Computed values

r2SCAN gives YAl(BO3)2 (space group R-3) a crystallographic density Dx of 3.98 g/cm^3, an energy above the convex hull of competing phases of 17 meV per atom and a cohesive energy of 6.88 eV per atom.
As measured, SrC2 (I4/mmm) has a density of 3.26 g/cm³ (X-ray density). HSE06+D3 gives SrC2 (space group Cmce) a calculated minimum direct band gap of 3.08 eV, a crystallographic density Dx of 3.36 g/cm^3 and an energy above the convex hull of competing phases of 71 meV per atom.